Calculated properties

Formula  Symmetry  System  Method  Result
SrPdGe3  I4mm  (101) surface, ending in half a plane of Sr over Ge  r2SCAN  work function Φ 2.82 eV
luzonite Cu3AsS4  -  (110) slab, CuAsS2 termination above Cu2S2  r2SCAN  work function Φ 5.63 eV
ordered GaSe0.5S0.5  P-3m1, no. 164  (0001) slab, S termination above Ga, from the bulk band edges  HSE06  CBM depth below vacuum 3.79 eV
Mg6Ir  Cmcm, no. 63  (110) slab, Mg termination above 2 Mg  r2SCAN  surface relaxation Δz of the outer Mg atoms (relative to the slab center, outward positive) -0.28 angstrom
ZrCuSn  Pnma, no. 62  neutral V_Cu defect, Cu-rich  r2SCAN  ΔE_f 0.51 eV
SrAgVO4  P21/m  (101) surface, ending in O over 3 O, from the bulk band edges  HSE06  IP 7.00 eV
Cu2InO4  I41/a, no. 88  (110) slab, O termination above 2 Cu, from the bulk band edges  r2SCAN  IP 6.08 eV
ReB2-type WB2  -  (10-10) slab, WB2 termination above WB2  r2SCAN  surface formation energy 3.32 J/m2
CuInSeS  Cc, no. 9  -  r²SCAN with HSE06 band edges  p-type pinning level above the valence band edge -0.13 eV; n-type doping limit below the CBM -0.24 eV
fluorite CaF2  -  V_Ca defect  r2SCAN  E(1−/2−) - E_VBM 1.00 eV
Zr5Ge1.5Pt1.5  P63/mcm, no. 193  random-alloy phase  r2SCAN  enthalpy of mixing 43.6 meV per atom; interaction parameter Ω 0.465 eV per shared site; spin magnetisation per atom 0.00 μB per atom; volumetric mass density 8.91 g/cm3; excess volume relative to Vegard's law 0.4 %
Al4GeO8  C2/m, no. 12  (001) slab, O termination above Al  r2SCAN  surface relaxation Δz of the outer O atoms (relative to the slab center, outward positive) -0.10 angstrom